Relaxed structures from a DFT study of Ca on Cd's site in Mg3CdTe4 (P-43m)

They can include metastable forms and reference structures, such as a clean host or a free molecule. Learned potentials proposed many of the starting structures, and made any amorphous part.

A periodic cell (CaCd5Mg18Te24, charge +4), relaxed in DD-RSH-CAM:
48
Lattice="6.4584 -6.4584 6.4584 6.4584 -6.4584 -6.4584 6.4584 12.9167 0" pbc="T T T"
Te 7.374 -5.487 -4.988
Te 11.928 5.417 -4.926
Te 11.354 -1.588 -4.704
Te 8.029 1.613 -4.719
Mg 9.51 -6.506 -3.225
Mg 6.401 -3.407 -3.159
Mg 12.821 -3.403 -3.193
Mg 9.678 0.006 -3.16
Mg 6.56 3.401 -3.181
Mg 9.831 6.505 -3.187
Mg 12.959 3.371 -3.12
Te 2.243 -1.974 -2.136
Te 17.159 1.978 -2.108
Te 8.099 -1.746 -1.708
Te 11.257 1.737 -1.669
Te 11.073 -4.869 -1.598
Te 14.365 -1.737 -1.577
Te 5.024 1.742 -1.557
Te 8.298 4.86 -1.56
Te 8.013 -7.992 -1.473
Te 11.366 7.981 -1.468
Mg 15.805 -3.619 -0.279
Mg 3.594 3.639 -0.272
Cd 6.693 0.023 -0.021
Cd 12.688 -0.045 -0.023
Cd 12.774 -6.346 0.072
Mg 3.484 -3.208 0.059
Mg 9.604 -3.222 0.094
Mg 9.786 3.238 0.142
Mg 15.92 3.235 0.074
Cd 6.61 6.367 0.093
Cd 6.473 -6.455 0.263
Te 14.594 1.347 1.532
Te 4.809 -1.366 1.567
Te 11.202 -1.652 1.732
Te 8.183 1.644 1.735
Te 8.219 8.279 1.748
Te 11.15 -8.234 1.77
Te 8.001 -4.735 1.878
Te 11.405 4.78 1.95
Mg 13.087 2.912 3.147
Mg 9.925 -6.135 3.209
Mg 6.336 -2.948 3.175
Mg 9.405 6.196 3.185
Mg 9.698 0.001 3.354
Ca 12.79 6.295 4.945
Te 7.96 -1.588 4.97
Te 11.442 1.608 4.963
